Simulation summary

When CsCl-type ZrIr is calculated with r²SCAN, the formation enthalpy is -0.84 eV/atom.

When CuIn$_4$SbF$_{20}$ (P$\bar{1}$) is calculated with HSE06+D3, the formation enthalpy is -2.36 eV/atom.

When AgCrSe$_2$ (R3m) is calculated with r2SCANh, the formation enthalpy is -0.65 eV/atom.

We ran r²SCAN on CaAg$_6$O$_8$ (Pm$\bar{3}$) and found that its formation enthalpy is -0.57 eV/atom.

We ran r2SCAN+rVV10 on CsBi$_6$NiGe$_4$Te$_{18}$ (P$\bar{3}$m1) and found that its formation enthalpy is -0.18 eV/atom.

We ran GGA-PBEsol on Dy5Sc3Ir2In2 (F-43m) and found that its formation enthalpy is -0.56 eV/atom.

We ran HSE on Li$_3$Cu$_2$AlSi$_2$S$_8$ (P2$_1$) and found that its formation enthalpy is -0.97 eV/atom.

When KSc$_2$HfTaN$_5$ (R3m) is calculated with r²SCAN, the formation enthalpy is -1.69 eV/atom.

When La$_2$Pd$_2$Bi (P4/mbm) is calculated with r²SCAN, the formation enthalpy is -0.97 eV/atom.

We ran r2SCAN+rVV10 on Cs$_2$TcO$_3$F$_3$ (P6$_3$mc) and found that its formation enthalpy is -2.39 eV/atom.

We ran r²SCAN on CaB4O7 (Pmn21) and found that its formation enthalpy is -2.80 eV/atom. In experiments on CaB4O7 (P21/c), the formation enthalpy is -798.8 kcal/mol (single crystal, 298 K).

When Co$_4$NbTe$_4$ (I4/m) is calculated with r²SCAN, the formation enthalpy is -0.16 eV/atom.

We ran r²SCAN on Au3Ti10N9 (P-3m1) and found that its formation enthalpy is -1.64 eV/atom.

We ran r2SCAN+rVV10 on K$_2$Hf$_3$Pd$_9$As$_3$P$_4$ (Pm) and found that its formation enthalpy is -0.76 eV/atom.

When Mn$_3$Al (I4/mmm) is calculated with r²SCAN, the formation enthalpy is -0.19 eV/atom.

When InNb$_2$CS$_2$ (R$\bar{3}$m) is calculated with r²SCAN, the formation enthalpy is -0.91 eV/atom.

When ordered Mg$_{0.5}$Zn$_{0.5}$Ru$_4$ (P2/m) is calculated with r²SCAN, the formation enthalpy is 0.00 eV/atom.

When NaWO$_3$ (Pm$\bar{3}$m) is calculated with r²SCAN, the formation enthalpy is -2.29 eV/atom.

We ran r²SCAN on Ta$_{28}$O$_{33}$ (Cmmm) and found that its formation enthalpy is -2.33 eV/atom.

We ran r²SCAN on Nb$_3$Ag (C2/m) and found that its formation enthalpy is 0.03 eV/atom.

We ran r²SCAN on GeB4O7 (P2/c) and found that its formation enthalpy is -2.28 eV/atom.

We ran r²SCAN on LiWO2 (P-1) and found that its formation enthalpy is -1.96 eV/atom.

When Pd$_{11}$Au$_2$Hg$_2$InSb$_2$ (Cmmm) is calculated with r²SCAN, the formation enthalpy is -0.32 eV/atom.

We ran r²SCAN on BaLaPd$_2$ (P2$_1$/m) and found that its formation enthalpy is -0.72 eV/atom.

We ran r2SCAN+rVV10 on RhPd$_3$SnTe (Pmn2$_1$) and found that its formation enthalpy is -0.38 eV/atom.

We ran r²SCAN on CuAl$_3$Si$_2$O$_{10}$ (Pca2$_1$) and found that its formation enthalpy is -2.74 eV/atom.

When KTaN2 (P4/nmm) is calculated with r2SCAN+rVV10, the formation enthalpy is -1.05 eV/atom.

We ran r2SCAN+U on AlTi$_{15}$O$_{32}$ (Amm2) and found that its formation enthalpy is -3.24 eV/atom.

We ran r2SCAN+rVV10 on ordered Hf$_{0.5}$Zr$_{0.5}$SeS (P3m1) and found that its formation enthalpy is -1.68 eV/atom.

We ran r²SCAN on BaPb$_2$Hf$_2$S$_7$ (Cmc2$_1$) and found that its formation enthalpy is -1.53 eV/atom.

When Y$_2$WC$_2$ (C2/c) is calculated with r²SCAN, the formation enthalpy is -0.40 eV/atom.

We ran r²SCAN on Ni$_2$ZrSb (P6$_3$/mmc) and found that its formation enthalpy is -0.59 eV/atom.